Calculations on Ge on Se's site in gamma-InSe [R3m] (on the 3a site with 3 In neighbours at a mean 2.65 Å) with DD-RSH-CAM yield a r_min(Ge–In), charge state q = 0 of 2.58 Å, an off-centre displacement of the Ge atom at charge 0 of 0.19 Å, a r_min(Ge–In), charge state q = -1 of 2.60 Å, an off-centre displacement of the Ge atom at charge -1 of 0.21 Å, a r_min(Ge–In), charge state q = -2 of 2.62 Å and an off-centre displacement of the Ge atom at charge -2 of 0.54 Å.